Computed values

the third intermediate in the aqueous cleavage of the Si-N bond of Si(NH2)3-NH2 (a cluster model of silicon nitride) by water (helped by NH3), 3 further explicit waters, etchant at 1 mol/L, associative path; at this point: adduct; B3LYP-D4/C-PCM; Si-N distance (bond to the leaving group) 2.162 Å; Si-O distance (new bond) 1.710 Å; angle between the new bond and the bond to the leaving group 179 degrees
fifth transition state in the aqueous cleavage of the Si-N bond of Si(NH2)3-NHBH2 (a cluster model of SiBN) by HF with H3O⁺, 3 further explicit waters, etchant at 1 mol/L, its parts already together, associative path; at this point: Si-N breaks and 2 H transfers; B3LYP-D4/C-PCM; Si-N distance (bond to the leaving group) 2.503 Å; magnitude of the imaginary frequency 91 cm-1